Task: estimate the PET-MAD-S 1.6 (machine-learned potential) result for the neutral Ir vacancy (VIr) (site 1 of 4) in AlIr (P3m1) (-3% biaxial (0001) strain, 32-atom supercell, Ir-rich conditions).
Answer: formation energy E_f 1.8 eV

Task: estimate the PBE result for the (100) surface of HfZrAl6 (I4mm) (9.9 Å film).
Answer: density of states N(E) averaged over approximately EF ± 0.2 eV 0.419 states/eV per atom